Calculated properties

crystal, space group, theory, result
Ti6VBi2, P-62m, r²SCAN, largest sphere-integrated spin magnetic moment 0.47 μB
ZnIn3, Pnma, r²SCAN, Fermi-level density of states 0.42 per eV per atom